Calculated properties

formula & case & theory & remark & Zr Bader charge [e] & total Bader charge on the ligands [e] & Zr atom outward displacement [angstrom] & shortest zirconium–surface bond length [angstrom] & CN of Zr to the surface (remaining bonds, excluding ligands) \\
\hline
non-crystalline ZrF$_4$ & top Zr atom (originally bonded to 6 F) carrying 1 PMe3, 1.39 nm² cell & r2SCAN+rVV10 & one site of one small amorphous model & 2.78 & 0.28 & 0.04 & 2.05 & 5 \\